2-atom niobium cluster supported on the bare (10-10) surface of wurtzite ZnO, most stable horizontal arrangement; r2SCAN+rVV10; minimum Nb–Nb distance within the cluster: 2.55 Å; min. distance to a surface oxygen atom: 1.93 Å; q<sub>B</sub>(cluster): 2.26 e; sum of the Hirshfeld spin moments of the cluster atoms: 0.8 μ_B; cluster adhesion energy referenced to the unrelaxed gas-phase cluster in its supported shape (positive means bound): 6.63 eV